compound, symmetry, case, method, remark, result, expt.
ordered In0.6Al0.4As, R3m, "(11-20) facet, 6.3 Å thick film", HSE03, -, electron affinity 4.54 eV, -
HfSnS4, P2/m, -, LDA, -, cell volume per atom 21.3 Å³/atom, -
3C-SiC, F-43m, "(110) surface, 6.2 Å film, hydrogen-capped", PET-OMat-S (machine-learned potential), -, excess energy per unit surface area vs. the bulk and free H2 molecules -0.200 J m-2, -
CoAs, Pnma, -, LDA, -, magnetic moment per atom 0.00 Bohr magnetons per atom, -
Mo3ReS8, Pmm2, "neutral S vacancy (site 3 of 4), 24-atom cell", rev-vdW-DF2, doubtful, density of states N(E) averaged over approximately EF ± 0.4 eV 0.335 states/eV per atom, -
ordered W0.75Mo0.25S0.5Se1.5, Pm, "Mo_W^× center (site 2 of 3), 24-atom supercell", PBE+D3(BJ), -, average outward movement of the atoms coordinating the defect site -0.003 Å; largest displacement magnitude among host-lattice atoms 0.006 Å, -
ordered In0.375Ga0.125Al0.5N, P1, -, SevenNet-l3i5+D3(BJ) (machine-learned potential), -, ΔE_mix vs. Cm GaAlN2 and Cm InAlN2 12.47 meV atom⁻¹, -
In2GaTe3, P-3m1, "Si substituting for Ga, 1 in 4", PBE, -, substitution energy 0.93 eV, -
ordered Hf0.6Zr0.4S2, C2/m, "nanosheet, 1-layer-thick film", rev-vdW-DF2, -, energy of cleavage 0.31 J m-2, -
B4SbP3, P-43m, -, PBEsol, -, refractive index difference ne − no 0.000, -
2H-WTe2, P63/mmc, "As_Te center, 1 in every 16 substituted", rev-vdW-DF2, -, substitution energy 0.59 eV, -
ordered In0.75Ga0.25Se, P1, -, PET-MAD-S 1.6+D3(BJ) (machine-learned potential), doubtful: it relaxed to a cell whose proportions differ from the given one's by over 8%, K0 29 GPa, -
LaGdPt2Bi2, P-4m2, -, PW91+U, -, magnetic moment per atom 1.17 Bohr magnetons per atom, -
PdNi5, C2/m, -, PBEsol, -, density of states N(E) averaged over approximately EF ± 0.2 eV 1.630 states/eV per atom; spin polarization near the Fermi level -79.22 %; max. atomic spin moment ms 0.725 μ_B, -
CdSe, Fm-3m, "(001) facet, 17.0 Å thick film", PBEsol, -, vacuum work function 5.03 eV, -
Y2O3, P-421c, "(001) facet, 11.7 Å thick film", SCAN, -, electron affinity 1.40 eV, Y2O3 (Ia-3): electron affinity = 1.84 eV